Formula & Space group & Case & Theory & Average volume per atom [A^3/atom] \\
\hline
NbNi$_{2}$ & P6/mmm, no. 191 & external pressure of 12 GPa & MS0 & 12 \\